ordered ZnSnP₀.₅As₁.₅ (space group C2) / MACE-MPA-0 (machine-learned potential) / ΘD (elastic): 259.4 K
ordered Rb₀.₇₅Na₀.₂₅I₂ (space group Cm) / GGA-PBEsol / ΘD (elastic): 73.39 K
RhAg₄ (space group I4/m) / HSE / ΘD (elastic): 248.9 K
LiCdAlTe3 (space group Cm) / GGA-PBEsol / ΘD (elastic): 173.5 K
HfTiMoNi (space group P4mm) / GGA-PBEsol / ΘD (elastic): 313.6 K
Sc₂AgC (space group R3̄m) / GGA-PBEsol / ΘD (elastic): 363.9 K
RbY₂InS₄ (space group P6̄m2) / GGA-PBEsol / ΘD (elastic): 287.9 K
BiInS₃ (space group P2₁/m) / GGA-PBEsol / ΘD (elastic): 186.2 K
Ti₂TaSn (space group P4/mmm) / GGA-PBEsol / ΘD (elastic): 337.3 K
KScS2 (space group P-3m1) / GGA-PBEsol / ΘD (elastic): 393.7 K
ordered In₀.₈Al₀.₂As (space group Imm2) / SevenNet-l3i5 (machine-learned potential) / ΘD (elastic): 236.1 K
BAl3P3As (space group Pm) / MACE-MPA-0 (machine-learned potential) / ΘD (elastic): 448.8 K